Task: estimate the HSE06-D3(BJ)//r2SCAN+rVV10 result for the reaction Y* + 3 HCl(g) + 2 NH3(g) → Y vacancy holding 3 H + YCl3(NH3)2(g) at a top Y atom (originally bonded to 5 O) on Y2O3 (bixbyite), (111) surface, no adsorbates (1.94 nm² supercell) (remark: not checked against measurements).
Answer: energy of the overall reaction per atom removed -2.90 eV

Q: What does ωB97M-V//r2SCAN+rVV10 give for the reaction La* + 3 Cl* + 2 THF(g) → La vacancy + LaCl3(THF)2(g) at a top La atom (originally bonded to 8 Cl) on LaCl3(10-10) (1.96 nm² cell) (remark: not checked against measurements)?
A: The energy of the overall reaction per atom removed is 2.90 eV.